thermal ALD of MoSi2 on Mo/Si-terminated tetragonal MoSi2(110) from Mo(N(CH3)2)4, then SiH2I2, doses: 10 Pa for 2 s then 100 Pa for 10 s, with 5 s purges | a mean-field microkinetic model on r2SCAN+rVV10//rev-vdW-DF2 (worse than guessing on published processes) (remark: this model missed its lab check; growth from the precursor alone may be false; the model has no sink for the precursor's carbon, so any that stays limits growth; some by-products' volatility is assumed; saturation is unsure, as dense layers rebuild the surface; no growth of MoSi2, with solid C favoured; that may be false, as this functional puts deposition too far uphill; the precursor alone deposits more if its residues can form a compound) | net Mo growth per cycle (400 °C) 0.043 atoms/nm² | net Si growth per cycle (400 °C) 0.086 atoms/nm²
thermal ALD of Mo on Mo(111) using bis(ethylbenzene)molybdenum followed by HCOOH, doses: 10 Pa for 2 s then 100 Pa for 10 s, with 5 s purges, PhEt: ethylbenzene | a mean-field microkinetic model on optB88-vdW//rev-vdW-DF2 (worse than guessing on published processes) (remark: this model missed its lab check; the precursor already loosens a ligand as it lands; the model has no sink for the precursor's carbon, so any that stays limits growth; saturation is unsure, as dense layers rebuild the surface; no growth of Mo, with solid MoO2 favoured; that may be false, as this functional puts deposition too far uphill; a gap in growth may be false, as a full layer can jam in the model) | net Mo growth per cycle (100 °C) 0.00 atoms/nm²
MoO2Cl2/SiH3Cl thermal ALD of Mo5Si3 (MoO2Cl2 dosed first) on Si-terminated Mo5Si3(110), doses: 10 Pa for 2 s then 100 Pa for 10 s, with 5 s purges | a mean-field microkinetic model on RPBE//rev-vdW-DF2 (worse than guessing on published processes) (remark: this model missed its lab check; some by-products' volatility is assumed; saturation is unsure, as dense layers rebuild the surface; no growth of Mo5Si3, with solid SiO2 favoured; that may be false, as this functional puts deposition too far uphill) | net Mo growth per cycle (400 °C) 0.011 atoms/nm² | net Si growth per cycle (400 °C) 0.023 atoms/nm²